First-principles data

CaAu5Si2 in Immm by DFT-r2SCAN → E_f -0.3 eV/atom
orthorhombic yttrium molybdenum nitride YMoN₂ in Pnma by DFT-r2SCAN → elastic shear modulus 148 GPa, elastic modulus 364 GPa, Poisson's coefficient ν 0.23, density 7.37 g/cm³, B 225 GPa, elastic anisotropy (universal index) 0.19